Computed values

LaInO<sub>3</sub>/BaSnO<sub>3</sub> heterojunction grown on LaInO<sub>3</sub>(001) by a dielectric-dependent hybrid+SOC (remark: this method failed a lab check: barrier for electrons) => barrier height for electrons going from LaInO<sub>3</sub> to BaSnO<sub>3</sub> -2.290 eV [measured: the interface of BaSnO3 with LaInO3 (perovskite): conduction band offset = 1.6 eV (in size, approximate)]
β-Al0.75In0.25GaO3/β-Ga2O3 on β-Al0.75In0.25GaO3(010) by a dielectric-dependent hybrid+SOC => barrier height for electrons going from β-Al<sub>0.75</sub>In<sub>0.25</sub>GaO<sub>3</sub> to β-Ga<sub>2</sub>O<sub>3</sub> -0.518 eV, theoretical E<sub>g</sub>(β-Al<sub>0.75</sub>In<sub>0.25</sub>GaO<sub>3</sub>) 5.548 eV, theoretical E<sub>g</sub>(β-Ga<sub>2</sub>O<sub>3</sub>) 5.050 eV
ZnTe/Zn0.125Cd0.875Se on ZnTe(001) by HSE06+SOC => barrier height for electrons going from ZnTe to Zn<sub>0.125</sub>Cd<sub>0.875</sub>Se -1.329 eV, barrier height for holes going from ZnTe to Zn<sub>0.125</sub>Cd<sub>0.875</sub>Se 0.771 eV, theoretical E<sub>g</sub>(ZnTe) 1.989 eV, theoretical E<sub>g</sub>(Zn<sub>0.125</sub>Cd<sub>0.875</sub>Se) 1.431 eV
GaSb/In<sub>0.0625</sub>Ga<sub>0.9375</sub>As<sub>0.25</sub>Sb<sub>0.75</sub> heterojunction grown on GaSb(110) by HSE06+SOC => barrier height for electrons going from GaSb to In<sub>0.0625</sub>Ga<sub>0.9375</sub>As<sub>0.25</sub>Sb<sub>0.75</sub> -0.404 eV, barrier height for holes going from GaSb to In<sub>0.0625</sub>Ga<sub>0.9375</sub>As<sub>0.25</sub>Sb<sub>0.75</sub> 0.066 eV, theoretical E<sub>g</sub>(GaSb) 0.593 eV, theoretical E<sub>g</sub>(In<sub>0.0625</sub>Ga<sub>0.9375</sub>As<sub>0.25</sub>Sb<sub>0.75</sub>) 0.255 eV
In<sub>0.125</sub>Al<sub>0.0625</sub>Ga<sub>0.8125</sub>As/AlAs heterojunction grown on GaAs(110) by HSE06+SOC => barrier height for electrons going from In<sub>0.125</sub>Al<sub>0.0625</sub>Ga<sub>0.8125</sub>As to AlAs 0.147 eV, barrier height for holes going from In<sub>0.125</sub>Al<sub>0.0625</sub>Ga<sub>0.8125</sub>As to AlAs 0.615 eV, theoretical E<sub>g</sub>(In<sub>0.125</sub>Al<sub>0.0625</sub>Ga<sub>0.8125</sub>As) 1.207 eV, theoretical E<sub>g</sub>(AlAs) 1.969 eV
Al<sub>0.75</sub>Ga<sub>0.25</sub>P/AlP heterojunction grown on AlP(001) by HSE06+SOC => barrier height for electrons going from Al<sub>0.75</sub>Ga<sub>0.25</sub>P to AlP -0.135 eV, barrier height for holes going from Al<sub>0.75</sub>Ga<sub>0.25</sub>P to AlP 0.154 eV, theoretical E<sub>g</sub>(Al<sub>0.75</sub>Ga<sub>0.25</sub>P) 2.231 eV, theoretical E<sub>g</sub>(AlP) 2.250 eV
β-Al<sub>1.5</sub>Ga<sub>0.5</sub>O<sub>3</sub>/β-Ga<sub>2</sub>O<sub>3</sub> heterojunction grown on β-Al<sub>0.75</sub>Ga<sub>1.25</sub>O<sub>3</sub>(010) by a dielectric-dependent hybrid+SOC => barrier height for electrons going from β-Al<sub>1.5</sub>Ga<sub>0.5</sub>O<sub>3</sub> to β-Ga<sub>2</sub>O<sub>3</sub> -1.519 eV, theoretical E<sub>g</sub>(β-Al<sub>1.5</sub>Ga<sub>0.5</sub>O<sub>3</sub>) 6.861 eV, theoretical E<sub>g</sub>(β-Ga<sub>2</sub>O<sub>3</sub>) 5.204 eV
Cd<sub>0.375</sub>Mg<sub>0.625</sub>S<sub>0.4375</sub>Se<sub>0.5625</sub>/Zn<sub>0.0625</sub>Cd<sub>0.9375</sub>S heterojunction grown on GaAs(001) by HSE06+SOC => barrier height for electrons going from Cd<sub>0.375</sub>Mg<sub>0.625</sub>S<sub>0.4375</sub>Se<sub>0.5625</sub> to Zn<sub>0.0625</sub>Cd<sub>0.9375</sub>S -0.674 eV, theoretical E<sub>g</sub>(Cd<sub>0.375</sub>Mg<sub>0.625</sub>S<sub>0.4375</sub>Se<sub>0.5625</sub>) 2.704 eV, theoretical E<sub>g</sub>(Zn<sub>0.0625</sub>Cd<sub>0.9375</sub>S) 2.099 eV